Fe2RuSn3 in Imma, No. 74 / PET-OMat-S (machine-learned potential) / Hill shear modulus 51.54 GPa / Hill Young's modulus E_H 131.8 GPa / highest Gamma-point phonon wavenumber of the calculated cell 239.1 1/cm / mixing energy relative to FeSn and RuSn in the P6/mmm structure -12.68 meV per atom / ν_H 0.279 / speed of sound (longitudinal, polycrystalline) 4.465 km s⁻¹
ilmenite-type LiNbO3, Rh replacing Nb, substituted fraction x = 1/8 / PBEsol / cell spin magnetic moment 1.999 μ_B / maximum local spin moment 0.990 μ_B
Sn2HgS3 in I4/mmm, No. 139, (110) surface plane, slab thickness = 11.5 Å / LDA / theoretical E_g^dir 0.870 eV
CaYSc2Se4 in P2/m, neutral Y-on-Ca antisite, 32-atom cell / LDA / average DOS within approximately ±0.4 eV of the Fermi level 0.533 states/eV per atom
Au5Ag6Cu in Immm, No. 71 / r²SCAN / formation energy from the elements -0.05 eV/atom
Ta2WS5Se in Cm, No. 8, N replacing S (site 3 of 3), substituted fraction x = 1/20 / rVV10 / average DOS within approximately ±0.4 eV of the Fermi level 0.522 states/eV per atom
ScAlN2 in P3m1, No. 156, In replacing Al (site 1 of 2), substituted fraction x = 1/8 / SevenNet-0 (machine-learned potential) / ΔE_sub 2.89 eV
δ-NbNi3, (001) surface plane, slab thickness = 13.5 Å / r²SCAN / WF 4.25 eV
MnFe2PdNi2 in P4/mmm, No. 123, (110) surface plane, slab thickness = 7.4 Å / r²SCAN / magnetic moment per atom 1.99 μ_B/atom
ScHCl in R-3m, No. 166, Bi replacing Sc, substituted fraction x = 1/8 / r²SCAN / average DOS within approximately ±0.4 eV of the Fermi level 0.161 states/eV per atom
AgCu3 in P4/mmm, No. 123 / HSE03 / theoretical bandgap 0.00 eV
Zr2MoN3 in C2/m, No. 12, neutral N vacancy (site 2 of 4), 36-atom supercell, referenced to the pure elements / MACE-MPA-0 (machine-learned potential) / E_f 1.73 eV
NbWMoSe6 in Cm, As substituting for Se (site 3 of 6), 1 in 18 / r2SCAN+SOC (remark: doubtful: it includes the strain energy of another functional's geometry) / ΔE_sub 1.55 eV
Ba3Au3In6SiGe2 in Fmm2, No. 42 / WC (remark: doubtful: it includes the strain energy of another functional's geometry) / formation energy from the elements -0.55 eV/atom
WNi3Zn2 in P4/mmm, No. 123, (110) surface plane, slab thickness = 3.8 Å / HSE12s / average DOS within approximately ±0.2 eV of the Fermi level 0.329 states/eV per atom
CdZn4S3Se2 in I-4m2, (100) surface, 5.9 Å film / PET-OMat-S (machine-learned potential) / surface energy σ 0.37 J/m^2
BaTiPt in P4/nmm, No. 129, Ni replacing Pt, substituted fraction x = 1/8 / MS0 / average DOS within approximately ±0.4 eV of the Fermi level 1.071 states/eV per atom
TiTaNb2C3 in R3m, No. 160, (11-20) surface plane, slab thickness = 7.8 Å / PBEsol / WF 3.67 eV
CaCu2Al2 in P4/nmm, No. 129, (100) surface plane, slab thickness = 6.2 Å / PBEsol / surface energy σ 1.23 J/m^2
Ba4MgIn in P4/mmm, (110) surface, 12.0 Å film / HSE06 / WF 2.53 eV
BaRh2In in P6_3/mmc, No. 194, (10-10) surface plane, slab thickness = 4.0 Å / HSE06 (remark: doubtful) / average DOS within approximately ±0.2 eV of the Fermi level 0.823 states/eV per atom
Ti5Sn2 in C2/m, neutral Sn vacancy, 28-atom cell, Sn-rich / HSE06 (remark: doubtful: it includes the strain energy of another functional's geometry) / E_f 3.79 eV
MgPtIn in F-43m / r2SCAN+D3(BJ)-ATM / average DOS within approximately ±0.4 eV of the Fermi level 0.410 states/eV per atom
TaSiC2 in P-4m2, Nb substituting for Ta, 1 in 8 / r²SCAN / ΔE_sub 0.18 eV
Mg8Pd2Sn3 in Cmmm, (100) surface, 4.3 Å film / HSE06 / WF 3.56 eV
CsNa2Bi in Pmmn, neutral Cs vacancy, 32-atom cell, from the pure elements / r2SCAN+SOC (remark: doubtful: it includes the strain energy of another functional's geometry) / E_f 1.53 eV
Y2Sc3GaN6 in C2/m, No. 12, (100) surface plane, slab thickness = 6.9 Å / HSE06 / theoretical bandgap 1.76 eV
HfSnS3Te in Cm, No. 8, neutral Hf vacancy (5-fold site), 24-atom supercell, referenced to the pure elements / HSE06+D3(BJ) (remark: doubtful: it includes the strain energy of another functional's geometry) / E_f 6.76 eV
La3Fe2Cu2Si4 in Immm, No. 71, neutral B interstitial, 33 atoms/cell / HSEsol / average DOS within approximately ±0.4 eV of the Fermi level 0.449 states/eV per atom
ScInGa2N4 in C2/m, No. 12, (010) surface plane, slab thickness = 6.3 Å / r²SCAN / surface energy σ 1.79 J/m^2
LiNbO3-type ZnGeO3 in R3c, No. 161, Na replacing Zn, substituted fraction x = 1/8 / PBEsol (remark: doubtful: the moment doesn't fit the electron count, so bands are partly filled on this k-mesh) / cell spin magnetic moment 0.519 μ_B / maximum local spin moment 0.035 μ_B
Sc5AuAl4 in P4/mmm, No. 123 / HSE06 (remark: doubtful) / average DOS within approximately ±0.2 eV of the Fermi level 0.417 states/eV per atom